DFT results

compound, theory, remark, "ledge diffusion barrier, hopping at the foot of the step [eV]"
isolated W atom adsorbed at the B-type ledge of Al(111) (triangular microfacet geometry), PBEsol, "the same calculation in r2SCAN+rVV10 missed its lab check on barriers; the adatom is metastable, as it's lower once it enters or rearranges the surface; it may sink or react before it hops; the adatom is partly embedded, or the surface buckles under it", 0.346